Simulation summary

scalar-relativistic LDA predicts that an isolated neutral Nb–Te atom pair (lowest state identified, atoms colliding head-on, vs. initial relative kinetic energy) (remark: not checked against measurements) has a distance of closest approach at 1 eV of 1.902 Å, a distance of closest approach at 3 eV of 1.848 Å, a distance of closest approach at 10 eV of 1.714 Å, a distance of closest approach at 30 eV of 1.514 Å, a distance of closest approach at 100 eV of 1.225 Å and a distance of closest approach at 300 eV of 0.955 Å.
scalar-relativistic ωB97M-V gives an isolated pair of neutral Ni and La atoms (lowest electronic state found, head-on collision, by centre-of-mass energy) (remark: not checked against measurements) a distance of closest approach at 1 eV of 1.712 Å, a distance of closest approach at 3 eV of 1.636 Å, a distance of closest approach at 10 eV of 1.486 Å, a distance of closest approach at 30 eV of 1.299 Å, a distance of closest approach at 100 eV of 1.066 Å and a distance of closest approach at 300 eV of 0.858 Å.
scalar-relativistic MP2 predicts that an isolated neutral Sb–Xe atom pair (lowest state identified, atoms colliding head-on, vs. initial relative kinetic energy) (remark: not checked against measurements) has a distance of closest approach at 1 eV of 2.914 Å, a distance of closest approach at 3 eV of 2.398 Å, a distance of closest approach at 10 eV of 1.984 Å, a distance of closest approach at 30 eV of 1.657 Å, a distance of closest approach at 100 eV of 1.306 Å and a distance of closest approach at 300 eV of 1.021 Å.
scalar-relativistic Hartree-Fock gives an isolated neutral Pd–Hf atom pair (lowest state identified, atoms colliding head-on, vs. initial relative kinetic energy) (remark: not checked against measurements; lacks spin-orbit coupling, which matters here) a distance of closest approach at 1 eV of 1.984 Å, a distance of closest approach at 3 eV of 1.844 Å, a distance of closest approach at 10 eV of 1.639 Å, a distance of closest approach at 30 eV of 1.422 Å and a distance of closest approach at 100 eV of 1.168 Å.
scalar-relativistic ωB97M-V predicts that an isolated pair of neutral Na and Ca atoms (lowest electronic state found, head-on collision, by centre-of-mass energy) (remark: not checked against measurements) has a distance of closest approach at 1 eV of 2.499 Å, a distance of closest approach at 3 eV of 2.040 Å, a distance of closest approach at 10 eV of 1.538 Å, a distance of closest approach at 30 eV of 1.211 Å, a distance of closest approach at 100 eV of 0.864 Å and a distance of closest approach at 300 eV of 0.610 Å.
scalar-relativistic Hartree-Fock predicts that an isolated neutral N–Rh atom pair (lowest state identified, atoms colliding head-on, vs. initial relative kinetic energy) (remark: not checked against measurements) has a distance of closest approach at 3000 eV of 0.2774 Å.
scalar-relativistic r²SCAN gives a free pair of neutral tungsten atoms (lowest state identified, atoms colliding head-on, vs. initial relative kinetic energy) (remark: not checked against measurements; lacks spin-orbit coupling, which matters here) a distance of closest approach at 1 eV of 1.696 Å, a distance of closest approach at 3 eV of 1.650 Å, a distance of closest approach at 10 eV of 1.544 Å, a distance of closest approach at 30 eV of 1.394 Å and a distance of closest approach at 100 eV of 1.184 Å.
scalar-relativistic ωB97M-V predicts that an isolated neutral Kr–Mo atom pair (lowest state identified, atoms colliding head-on, vs. initial relative kinetic energy) (remark: not checked against measurements) has a distance of closest approach at 1 eV of 2.443 Å, a distance of closest approach at 3 eV of 2.094 Å, a distance of closest approach at 10 eV of 1.756 Å, a distance of closest approach at 30 eV of 1.470 Å, a distance of closest approach at 100 eV of 1.163 Å and a distance of closest approach at 300 eV of 0.900 Å.
scalar-relativistic CCSD(T) predicts that an isolated pair of neutral N and Ta atoms (lowest electronic state found, head-on collision, by centre-of-mass energy) (remark: not checked against measurements) has a distance of closest approach at 1000 eV of 0.4571 Å and a distance of closest approach at 3000 eV of 0.308 Å.
scalar-relativistic Hartree-Fock gives an isolated pair of neutral Mg and Ta atoms (lowest electronic state found, head-on collision, by centre-of-mass energy) (remark: not checked against measurements; lacks spin-orbit coupling, which matters here) a distance of closest approach at 1 eV of 2.319 Å, a distance of closest approach at 3 eV of 2.037 Å, a distance of closest approach at 10 eV of 1.662 Å, a distance of closest approach at 30 eV of 1.332 Å and a distance of closest approach at 100 eV of 1.025 Å.
scalar-relativistic r²SCAN gives an isolated pair of neutral In and W atoms (lowest electronic state found, head-on collision, by centre-of-mass energy) (remark: not checked against measurements; lacks spin-orbit coupling, which matters here) a distance of closest approach at 1 eV of 2.148 Å, a distance of closest approach at 3 eV of 2.016 Å, a distance of closest approach at 10 eV of 1.787 Å, a distance of closest approach at 30 eV of 1.528 Å and a distance of closest approach at 100 eV of 1.236 Å.
scalar-relativistic Hartree-Fock gives an isolated pair of neutral Si and Pb atoms (lowest electronic state found, head-on collision, by centre-of-mass energy) (remark: not checked against measurements) a distance of closest approach at 300 eV of 0.838 Å, a distance of closest approach at 1000 eV of 0.593 Å and a distance of closest approach at 3000 eV of 0.4117 Å.
scalar-relativistic PBE0 gives an isolated neutral Sn–Hf atom pair (lowest state identified, atoms colliding head-on, vs. initial relative kinetic energy) (remark: not checked against measurements) a distance of closest approach at 300 eV of 0.978 Å, a distance of closest approach at 1000 eV of 0.734 Å and a distance of closest approach at 3000 eV of 0.541 Å.
scalar-relativistic Hartree-Fock gives an isolated neutral Br–Y atom pair (lowest state identified, atoms colliding head-on, vs. initial relative kinetic energy) (remark: not checked against measurements) a distance of closest approach at 1000 eV of 0.627 Å and a distance of closest approach at 3000 eV of 0.4461 Å.
scalar-relativistic LDA predicts that an isolated neutral H–I atom pair (lowest state identified, atoms colliding head-on, vs. initial relative kinetic energy) (remark: not checked against measurements) has a distance of closest approach at 1000 eV of 0.2082 Å and a distance of closest approach at 3000 eV of 0.1112 Å.
scalar-relativistic r²SCAN gives an isolated pair of neutral Li and Tc atoms (lowest electronic state found, head-on collision, by centre-of-mass energy) (remark: not checked against measurements; r2SCAN's free Tc atom has a configuration that isn't the lowest in CCSD(T)) a distance of closest approach at 1 eV of 1.722 Å, a distance of closest approach at 3 eV of 1.480 Å, a distance of closest approach at 10 eV of 1.195 Å, a distance of closest approach at 30 eV of 0.958 Å and a distance of closest approach at 100 eV of 0.705 Å.
scalar-relativistic PBE0 predicts that an isolated neutral F–Y atom pair (lowest state identified, atoms colliding head-on, vs. initial relative kinetic energy) (remark: not checked against measurements) has a distance of closest approach at 1 eV of 1.398 Å, a distance of closest approach at 3 eV of 1.356 Å, a distance of closest approach at 10 eV of 1.251 Å, a distance of closest approach at 30 eV of 1.084 Å, a distance of closest approach at 100 eV of 0.860 Å and a distance of closest approach at 300 eV of 0.661 Å.
scalar-relativistic MP2 gives an isolated neutral Co–Kr atom pair (lowest state identified, atoms colliding head-on, vs. initial relative kinetic energy) (remark: not checked against measurements; less sure, as one determinant describes the pair poorly) a distance of closest approach at 1 eV of 2.066 Å and a distance of closest approach at 3 eV of 1.828 Å.
scalar-relativistic PBE0 gives an isolated neutral Na–Hg atom pair (lowest state identified, atoms colliding head-on, vs. initial relative kinetic energy) (remark: not checked against measurements) a distance of closest approach at 1000 eV of 0.548 Å and a distance of closest approach at 3000 eV of 0.3763 Å.
scalar-relativistic PBE0 predicts that an isolated pair of neutral Si and Sb atoms (lowest electronic state found, head-on collision, by centre-of-mass energy) (remark: not checked against measurements; the basis may hold a barely bound electron too tightly) has a distance of closest approach at 3000 eV of 0.3732 Å.
scalar-relativistic PBE0 gives a free pair of neutral platinum atoms (lowest state identified, atoms colliding head-on, vs. initial relative kinetic energy) (remark: not checked against measurements; lacks spin-orbit coupling, which matters here) a distance of closest approach at 1 eV of 1.888 Å, a distance of closest approach at 3 eV of 1.826 Å, a distance of closest approach at 10 eV of 1.685 Å, a distance of closest approach at 30 eV of 1.498 Å and a distance of closest approach at 100 eV of 1.252 Å.
scalar-relativistic r²SCAN predicts that an isolated pair of neutral C and Sb atoms (lowest electronic state found, head-on collision, by centre-of-mass energy) (remark: not checked against measurements) has a distance of closest approach at 1 eV of 1.490 Å, a distance of closest approach at 3 eV of 1.435 Å, a distance of closest approach at 10 eV of 1.311 Å, a distance of closest approach at 30 eV of 1.127 Å, a distance of closest approach at 100 eV of 0.868 Å and a distance of closest approach at 300 eV of 0.642 Å.
scalar-relativistic LDA predicts that an isolated neutral Be–K atom pair (lowest state identified, atoms colliding head-on, vs. initial relative kinetic energy) (remark: not checked against measurements) has a distance of closest approach at 1 eV of 2.173 Å, a distance of closest approach at 3 eV of 1.765 Å, a distance of closest approach at 10 eV of 1.289 Å, a distance of closest approach at 30 eV of 0.992 Å, a distance of closest approach at 100 eV of 0.701 Å and a distance of closest approach at 300 eV of 0.4553 Å.
scalar-relativistic MP2 gives an isolated neutral Y–Hf atom pair (lowest state identified, atoms colliding head-on, vs. initial relative kinetic energy) (remark: not checked against measurements; lacks spin-orbit coupling, which matters here; far from CCSD(T), as second order isn't enough) a distance of closest approach at 10 eV of 1.664 Å.